α-Al$_2$O$_3$ in #167, Ca$_{Al}$-H$_{i}$ complex, charge +1, C1 symmetry, local vibrational mode: the highest of 3, mainly a stretch of O-H
functional: r2SCAN
remark: rough, as the stretch pulls hard on its neighbours
isotope shift of the harmonic wavenumber (D in place of the defect's H): -854.0 cm-1
harmonic H/D wavenumber ratio (D in place of the defect's H): 1.371
isotope shift of the harmonic wavenumber (¹⁸O in place of ¹⁶O at an O 0.99 Å from the defect's H): -10.8 cm-1

bare Co(0001), reaction Ru(EtCp)2 → C14H17Ru* + H* (by C-H scission; Ru(EtCp)2 = bis(ethylcyclopentadienyl)ruthenium) at a full inhibitor layer of aniline (bound by aniline → C6H6N* + ½ H2; 2.0 per nm²), less one molecule per cell,, 1.47 nm² cell, gas at 10 Pa
functional: transition-state theory on optB88-vdW//r2SCAN+rVV10
remark: not checked against measurements; an unconfirmed saddle; with estimated vibrations
Arrhenius activation energy of the reaction from the adsorbed state (250 °C): 0.34 eV
log10 of the rate constant of the reaction from the adsorbed state in s⁻¹ (250 °C): 9.8
log10 of the reverse rate constant in s⁻¹ (250 °C): 5.1
log10 of the reaction probability per collision (250 °C): 0.0